Formula  System  Method  Remark  Mean magnitude of the ¹¹⁵In quadrupolar coupling constant C_Q over the 3 sites coordinated by 5 O [MHz]
amorphous InGaZnO4 of low density (4.75 g/cm³)  metal with a share of the trapped electrons at an O vacancy holding one H (charge -1; with two electrons trapped on metals)  HSE06 on r2SCAN geometries  such values missed their lab check, which had only other elements; a learned potential made the glass; most sites may ionize in a larger cell; some sites aren't minima in HSE06; some sites include a lasting rearrangement of the glass; most sites are probably less stable than at charge +1  200
amorphous In-Zn oxide (In:Zn = 1:3)  metal with a share of the trapped electrons at an O vacancy holding one H (charge -1; with two electrons trapped on metals)  r²SCAN  such values missed their lab check, which had only other elements; a learned potential made the glass; most sites may ionize in a larger cell; some sites aren't minima in HSE06; some sites include a lasting rearrangement of the glass; most sites are probably less stable than at charge +1  225